DFT results

formula; space group; system; method; remark; result
titanium monosilicide (TiSi); Pnma; (101) surface plane, outer planes as cut: Si/Si/TiSi/Ti at depths of 0.0/0.8/1.2/2.2 Å, axes: 6.5 × 3.6 × 5.0 Å; rev-vdW-DF2; not checked against measurements; "surface energy (at mid-range chemical potentials) 2.27 J m⁻²; surface energy (Si-poor limit) 2.39 J m⁻²; surface energy (Si-rich limit) 2.15 J m⁻²"
amorphous In-Ga-Zn-O (In:Ga:Zn = 1:2:1); -; "Ga atom (bonded to 4 O; to 5 O without the defect; 2.50 Å from the defect) at an O vacancy holding one H (charge +1; as H on metal; the missing O was bonded to 1 In, 2 Ga and 1 Zn; nearest metals Ga at 1.8 Å, In at 2.0 Å, Ga at 2.5 Å, Zn at 2.6 Å and Ga at 3.7 Å)"; LAK on r2SCAN geometries; "such values missed their lab check; a learned potential made the glass"; ⁷¹Ga NMR quadrupolar coupling parameter C_Q -24.1 MHz